crystal & symmetry & theory & result \\
\hline
La$_4$YAcIn$_2$ & I4/mmm, #139 & PBEsol & magnetic moment 0.00 μB/atom \\
CsNbB$_2$O$_6$ & Pmn2$_1$, #31 & r2SCAN & magnetic moment 0.00 μB/atom \\
CaCuZn4 & P-6m2 & r2SCAN & magnetic moment 0.00 μB/atom \\
Zn$_4$InGaO$_7$ & P6$_3$/mmc, #194 & r2SCAN+rVV10 & density 6.11 g/cm³; energy above competing phases 15 meV/atom; cohesive energy 4.30 eV/atom \\